Calculated properties

Calculations on an O atom (neighbours Ga at 1.83 Å (which has 4 O), Zn at 1.93 Å (4 O), In at 2.10 Å (5 O)) in amorphous InGaZnO4 (cooled at 270 K/ps) (defect-free, quenched sample 1, 1 eV broadening, energy scale calibrated to ZnO's measured peak) with r2SCAN with half a core hole (remark: such values missed their lab check; a learned potential made the glass) yield an oxygen K-edge photoabsorption onset (defined by σ reaching 0.25 Mb) of 531.80 eV, an intensity-weighted mean energy of the O K-edge absorption (528–548 eV) of 538.75 eV, an O K-edge XANES peak energy (peak 1 of 2) of 534.9 eV and a photon energy of O K-edge absorption peak 2 of 2 of 538.6 eV.
Calculations on a Ga atom (neighbours O at 1.84, 1.85, 1.89, 1.95 and 2.28 Å; nearest metal Ga at 2.90 Å; 2.37 Å from the defect) at interstitial H (charge +1; as a hydroxyl; nearest metals Ga at 2.4 Å, Zn at 2.5 Å, Zn at 2.5 Å, Ga at 2.7 Å and Ga at 2.8 Å) in amorphous Ga-Zn-O with Ga:Zn = 2:1 with LAK ΔSCF on r2SCAN geometries (remark: not checked against measurements; a learned potential made the glass; without the cell's charged background, about 0.2 eV higher per unit of positive charge) yield a Ga 2p core-level shift (CLS) from the mean Ga binding energy in the pristine film of 0.72 eV.
With RPBE//rev-vdW-DF2, we obtain for the reaction Al(C2H5)2Cl* → Al(C2H5)2* + Cl* on Al-terminated Al3Ti(110) (remark: only an estimate, as no saddle converged) a forward barrier Ea,fwd, referenced to the adsorbed reactant of 0.09 eV and an ETS − E(gas-phase reactant) of -0.15 eV.
Calculations on Fe on Al's site at the I1 stacking fault on (0001) in AlN (P63mc) (charge 0) with r²SCAN yield an iron Bader net charge at the nearest site to the fault plane of 1.52 e, a shortest interatomic distance from Fe at the site adjacent to the fault plane (closest site) of 1.956 Å, a net atomic charge of Fe from Bader analysis, far from the fault of 1.53 e, a shortest bond length of Fe in the bulk-like region away from the fault of 1.956 Å and a defect relaxation volume away from the fault, in the bulk-like region of 2.6 Å^3.